Q: What does PET-OMAD-S (machine-learned potential) give for SnInCu (No. 99)?
A: The formation energy is 0.10 eV per atom.